Computed values

* IrRuO4 in Cmmm, #65, periodic 1/1 multilayer: r2SCAN formation energy -1.08 eV per atom
* LaPd2Sn2 in C2/m, #12: MACE-MPA-0 (machine-learned potential) formation energy -0.80 eV per atom
* MgZnI3Br in P1, #1: HSE06+D3(BJ) formation energy -1.25 eV per atom
* NiSbTe in P3m1, #156: rVV10 formation energy -0.15 eV per atom
* stannite BeCu2SnSe4: WC (remark: doubtful: it includes the strain energy of another functional's geometry) formation energy -0.38 eV per atom
* HfRuI6 in P-31m, #162: LDA formation energy -1.01 eV per atom
* TiRu2CN2 in P-3m1, #164: PET-OMAD-S (machine-learned potential) formation energy -0.21 eV per atom
* CsRbIn2I4 in C2, #5: LDA formation energy -1.24 eV per atom
* SnZnSe2 in R3m, #160: PET-OMat-S+D3(BJ) (machine-learned potential) formation energy -0.40 eV per atom
* WCr2O8 in P-3m1, #164: r2SCAN (remark: doubtful: it includes the strain energy of another functional's geometry) formation energy -1.92 eV per atom
* Zn2GeSiAs4 in I-42m, #121: PBEsol formation energy -0.12 eV per atom
* Ba4S3Se in Pm-3m, #221: SCAN+rVV10 formation energy -2.44 eV per atom
* Co2PtNi in I4/mmm, #139: PBEsol formation energy -0.05 eV per atom
* Ti6HfNb2In3 in Cmmm, #65: r2SCAN formation energy -0.17 eV per atom
* ZrNbO4F in P2221: TM formation energy -3.14 eV per atom
* Mg6HgO7 in Immm, #71: vdW-DF-C09 (remark: doubtful: it includes the strain energy of another functional's geometry) formation energy -2.69 eV per atom